DFT-PBEsol gives L10 MnGa a net moment of 1.20 μB per atom.

DFT-PBEsol gives layered LiNiO2 (R-3m) (+3.6% biaxial strain in the (0001) plane) a net moment of 0.25 μB per atom.

WC predicts that hexagonal FeRhGe (P-62m, no. 189) has a net moment of 0.97 μB per atom.

DFT-r2SCAN predicts that tetragonal SrCaCr2F10 (I4/mmm, no. 139) has a net moment of 0.43 μB per atom.

DFT-PBE predicts that hexagonal Mn2STe (P-6m2, no. 187) (applied [11-20]–[0001] shear of +1.2%) has a net moment of 0.00 μB per atom.

DFT (LDA) gives cubic CeB6 (Pm-3m, no. 221) a net moment of 0.09 μB per atom.

DFT-PBE predicts that hexagonal V10Ga3Sn3 (P-62m, no. 189) has a net moment of 0.00 μB per atom.

LDA (VWN) predicts that cubic MoNi2Sn (Fm-3m, no. 225) has a net moment of 0.16 μB per atom.

DFT-PBEsol gives tetragonal La2BiNiO6 (P4/mmm, no. 123) a net moment of 0.04 μB per atom.

DFT-PBE predicts that orthorhombic CoPd2Ni (Pmm2, no. 25) has a net moment of 0.81 μB per atom.

DFT-r2SCAN gives trigonal VSnS3Se (P3m1, no. 156) a net moment of 0.18 μB per atom.

DFT-PBE predicts that tetragonal NbMnC (I-4m2, no. 119) has a net moment of 0.71 μB per atom.

DFT-r2SCAN gives rhombohedral AgCo (R-3m, no. 166) a net moment of 0.92 μB per atom.

DFT (LDA) gives VC2 (P6/mmm) (on the lattice of VB2) a net moment of 0.00 μB per atom.

DFT-PBEsol gives cubic CoNi2Si (Fm-3m, no. 225) a net moment of 0.32 μB per atom.

DFT (LDA) gives trigonal V2SeTe3 (P-3m1, no. 164) (constrained to the W2SeTe3 lattice) a net moment of 0.23 μB per atom.

LDA (VWN) gives trigonal Ag2CoAl (P3m1, no. 156) (2.5 GPa) a net moment of 0.26 μB per atom.

DFT-HSE06 gives rhombohedral FeScO3 (R32, no. 155) (constrained to the FeAlO3 lattice) a net moment of 0.20 μB per atom.

PBE+U gives Fe2MnO5 (Cmcm) a net moment of 1.62 μB per atom.

vdW-DF-cx predicts that a sheet of V2FeO6 has a net moment of 0.49 μB per atom.

DFT-PBEsol gives cubic Sr2CuSbO6 (Fm-3m, no. 225) (-1% [001] uniaxial strain) a net moment of 0.00 μB per atom.

DFT-PBEsol gives tetragonal CsFe2SiAs (I4mm, no. 107) (+1.5% (001) biaxial strain, out-of-plane dimension fixed) a net moment of 0.47 μB per atom.

DFT-PBEsol predicts that cubic NaNi2 (Fd-3m, no. 227) (remark: doubtful) has a net moment of 0.08 μB per atom.

DFT-r2SCAN gives orthorhombic FePtPd6 (Cmcm, no. 63) a net moment of 0.73 μB per atom.

DFT-r2SCAN predicts that tetragonal CoPd3 (P4/mmm, no. 123) (8 GPa) has a net moment of 0.74 μB per atom. Experiment gives CoPd3 (phase not stated) at ambient pressure a saturation moment per atom of 0.84 μB.

DFT-PBEsol predicts that tetragonal LaMnCoGe2 (I-4m2, no. 119) (remark: not the ground state) has a net moment of 0.45 μB per atom.

DFT-r2SCAN gives monoclinic Ag2CoNiF7 (C2/m, no. 12) a net moment of 0.36 μB per atom.

PBE+U predicts that Ba3CoGe5O14 (P321) has a net moment of 0.13 μB per atom.

DFT-PBE predicts that FePtB2 (Amm2) has a net moment of 0.32 μB per atom.

DFT (LDA) predicts that tetragonal PbCr2GeO6 (P4mm, no. 99) has a net moment of 0.40 μB per atom.

DFT-PBEsol predicts that tetragonal Mn3Co3Sn2 (P4mm, no. 99) (+0.75% [100] uniaxial strain) (remark: not the ground state) has a net moment of 1.35 μB per atom.

DFT-r2SCAN predicts that MnFePd2 (P4/mmm) (remark: not the ground state) has a net moment of 2.06 μB per atom.